Relaxed structures from a DFT study of S on As's site next to Sn on Ga's site in GaAs (F-43m)

They can include metastable forms, forms that only their symmetry keeps from distorting, and reference structures, such as a clean host or a free molecule. Many lattices were held, and may come from another functional. Learned potentials proposed many of the starting structures, and made any amorphous part.

A supercell with the defect (107 As, 107 Ga, 1 S and 1 Sn atoms), relaxed in r2SCAN:
216
Lattice="0 0 -17.0037 17.0042 0 0 0 -17.0043 0" pbc="T T T"
Ga 11.334 -17.001 -17
Ga 2.811 -14.162 -16.972
Ga 14.124 -14.124 -16.977
Ga 11.323 -11.323 -17.001
Ga 17.001 -11.334 -17
Ga 8.516 -8.516 -17.002
Ga 5.724 -5.724 -17.002
Ga 14.162 -2.811 -16.972
As 7.081 -15.588 -15.589
As 12.733 -15.575 -15.574
As 4.254 -12.749 -15.587
As 9.91 -12.748 -15.586
As 15.574 -12.732 -15.574
As 1.417 -9.917 -15.587
As 7.084 -9.917 -15.588
As 12.748 -9.911 -15.586
As 4.252 -7.085 -15.588
As 9.917 -7.084 -15.588
As 15.588 -7.081 -15.589
As 7.085 -4.252 -15.588
As 12.749 -4.254 -15.587
As 1.397 -4.209 -15.617
As 4.209 -1.397 -15.617
As 9.917 -1.417 -15.587
As 1.395 -15.498 -15.502
As 15.498 -1.395 -15.502
Ga 2.811 -16.97 -14.164
Ga 5.665 -14.17 -14.169
Ga 11.32 -14.162 -14.161
Ga 2.831 -11.335 -14.168
Ga 8.497 -11.334 -14.169
Ga 14.161 -11.32 -14.161
Ga 0 -8.499 -14.171
Ga 5.664 -8.503 -14.169
Ga 11.334 -8.497 -14.169
Ga 8.503 -5.664 -14.169
Ga 14.17 -5.665 -14.169
Ga 2.829 -5.643 -14.193
Ga 5.643 -2.829 -14.193
Ga 11.335 -2.831 -14.168
Ga 16.969 -2.811 -14.164
Ga 8.499 0 -14.171
Ga 14.117 -16.976 -14.115
Ga 16.976 -14.117 -14.115
As 7.082 -12.753 -12.753
As 4.251 -9.92 -12.754
As 9.918 -9.918 -12.754
As 1.419 -7.074 -12.766
As 7.086 -7.086 -12.758
As 12.752 -7.082 -12.753
As 9.92 -4.251 -12.754
As 4.246 -4.247 -12.759
As 1.411 -1.411 -12.756
As 7.073 -1.419 -12.766
As 4.255 -15.587 -12.749
As 9.91 -15.586 -12.748
As 15.573 -15.573 -12.73
As 1.414 -12.722 -12.725
As 12.749 -12.749 -12.749
As 15.586 -9.91 -12.748
As 15.587 -4.255 -12.749
As 12.722 -1.414 -12.725
Ga 11.32 -17.001 -11.32
Ga 17 -17 -11.333
Ga 2.831 -14.167 -11.336
Ga 8.496 -14.169 -11.333
Ga 14.16 -14.16 -11.318
Ga 5.666 -11.337 -11.336
Ga 11.334 -11.334 -11.333
Ga 17.001 -11.32 -11.32
Ga 2.834 -8.499 -11.345
Ga 8.502 -8.502 -11.337
Ga 14.169 -8.496 -11.333
Ga 0 -5.67 -11.336
Ga 5.669 -5.669 -11.346
Ga 11.337 -5.666 -11.336
Ga 2.829 -2.829 -11.34
Ga 8.499 -2.834 -11.345
Ga 14.167 -2.831 -11.336
Ga 5.67 0 -11.336
As 1.417 -15.586 -9.918
As 7.084 -15.588 -9.918
As 12.747 -15.586 -9.91
As 4.251 -12.754 -9.92
As 9.918 -12.753 -9.918
As 15.586 -12.747 -9.91
As 1.421 -9.917 -9.919
As 7.086 -9.921 -9.921
As 12.753 -9.918 -9.918
As 4.255 -7.087 -9.928
As 9.921 -7.086 -9.921
As 15.588 -7.084 -9.917
As 1.418 -4.251 -9.922
As 7.087 -4.255 -9.928
As 12.754 -4.251 -9.92
As 4.251 -1.418 -9.922
As 9.917 -1.421 -9.919
As 15.586 -1.417 -9.918
Ga 8.516 -17.002 -8.515
Ga 0 -14.17 -8.5
Ga 5.664 -14.17 -8.502
Ga 11.333 -14.169 -8.495
Ga 2.835 -11.344 -8.5
Ga 8.502 -11.338 -8.502
Ga 14.169 -11.333 -8.495
Ga 5.67 -8.506 -8.507
Ga 11.338 -8.502 -8.502
Ga 17.002 -8.516 -8.515
Ga 2.839 -5.674 -8.515
Ga 8.506 -5.67 -8.507
Ga 14.17 -5.664 -8.502
Ga 0 -2.837 -8.504
Ga 5.674 -2.839 -8.515
Ga 11.344 -2.835 -8.5
Ga 2.837 0 -8.504
Ga 14.17 0 -8.499
As 4.252 -15.589 -7.085
As 9.917 -15.588 -7.083
As 15.588 -15.588 -7.082
As 1.419 -12.763 -7.076
As 7.086 -12.757 -7.086
As 12.753 -12.753 -7.082
As 4.255 -9.927 -7.088
As 9.921 -9.921 -7.086
As 15.588 -9.917 -7.083
As 1.428 -7.118 -7.119
As 7.09 -7.09 -7.09
As 12.757 -7.086 -7.086
As 4.262 -4.262 -7.101
As 9.927 -4.255 -7.088
As 15.589 -4.252 -7.085
As 1.421 -1.421 -7.088
As 7.118 -1.428 -7.119
As 12.763 -1.419 -7.076
Ga 8.503 -14.169 -5.663
Ga 14.17 -14.17 -5.665
Ga 0 -11.337 -5.669
Ga 5.67 -11.345 -5.67
Ga 11.337 -11.337 -5.665
Ga 2.838 -8.515 -5.675
Ga 8.506 -8.506 -5.67
Ga 14.169 -8.503 -5.663
Ga 0.001 -5.725 -5.723
Ga 5.675 -5.675 -5.675
Ga 11.345 -5.67 -5.67
Ga 2.849 -2.849 -5.691
Ga 8.515 -2.838 -5.675
Ga 0.005 -0.005 -5.673
Ga 5.725 -0.001 -5.723
Ga 11.337 0 -5.669
Ga 2.831 -14.19 -5.647
Ga 14.19 -2.831 -5.647
As 7.084 -15.588 -4.252
As 12.75 -15.588 -4.254
As 9.92 -12.754 -4.251
As 15.588 -12.75 -4.254
As 1.418 -9.921 -4.252
As 7.088 -9.928 -4.255
As 12.754 -9.921 -4.251
As 4.262 -7.101 -4.263
As 9.927 -7.088 -4.255
As 15.588 -7.084 -4.252
As 1.437 -4.34 -4.34
As 7.102 -4.262 -4.263
As 4.34 -1.437 -4.339
As 9.921 -1.418 -4.252
As 1.399 -15.614 -4.215
As 4.247 -12.758 -4.248
As 12.758 -4.247 -4.248
As 15.613 -1.399 -4.215
Ga 0.038 -2.934 -2.94
Ga 2.934 -0.038 -2.939
Ga 14.166 -16.973 -2.811
Ga 5.644 -14.192 -2.83
Ga 11.337 -14.169 -2.831
Ga 16.973 -14.166 -2.811
Ga 2.83 -11.34 -2.83
Ga 8.5 -11.345 -2.834
Ga 14.169 -11.337 -2.831
Ga 0 -8.504 -2.837
Ga 5.674 -8.515 -2.839
Ga 11.345 -8.5 -2.834
Ga 2.851 -5.691 -2.848
Ga 8.515 -5.675 -2.839
Ga 14.192 -5.644 -2.83
Ga 5.691 -2.851 -2.848
Ga 11.34 -2.83 -2.83
Ga 8.504 0 -2.837
S 2.002 -2.003 -2.013
As 4.209 -15.616 -1.4
As 9.918 -15.587 -1.417
As 15.512 -15.512 -1.395
As 1.412 -12.754 -1.413
As 7.074 -12.765 -1.42
As 12.728 -12.729 -1.415
As 4.251 -9.921 -1.418
As 9.919 -9.919 -1.421
As 15.587 -9.918 -1.417
As 1.421 -7.087 -1.422
As 7.118 -7.118 -1.429
As 12.764 -7.074 -1.42
As 4.341 -4.341 -1.433
As 9.921 -4.251 -1.418
As 15.616 -4.209 -1.4
As 7.087 -1.421 -1.422
As 12.754 -1.412 -1.413
Sn 0.204 -0.205 -0.185
Ga 8.499 -14.171 -0.001
Ga 5.67 -11.337 0
Ga 2.836 -8.504 -0.001
Ga 14.171 -8.499 -0.001
Ga 0.005 -5.671 -0.006
Ga 11.336 -5.67 0
Ga 2.931 -2.931 -0.044
Ga 8.504 -2.836 -0.001
Ga 5.671 -0.005 -0.006
